First-principles data

formula; case; functional; remark; number of conduction electrons per impurity atom
InGaZnO4 in the R3m structure with 11.1% P occupancy of the Zn positions (dopant density 1.4×10²¹ cm⁻³); Ga/Zn layer-ordered crystal, periodic neutral dopants on Cs sites, pristine r2SCAN cell, no SOC; HSE06 on r2SCAN geometries; "not checked against measurements; the host is distorted throughout the cell; another form is close in energy, and other methods may prefer it; one dopant per cell can't show mixed charge states"; 1
InN (P63mc) at a doping level of 2.0×10²¹ cm⁻³ (6.25% substitution of In by Ge); neutral dopants arranged periodically, fixed undoped r2SCAN cell, without spin-orbit interaction; r²SCAN; not checked against measurements; 1